Computed values

With HSE06, we obtain for a two-dimensional crystal of cobalt diiodide a calculated band gap of 0.00 eV.
Calculations on ordered Al0.5In0.5BN2 (P3m1, no. 156) (m/n superlattice, m = 1, n = 1) with RPBE yield a volume of 9.6 Å³/atom.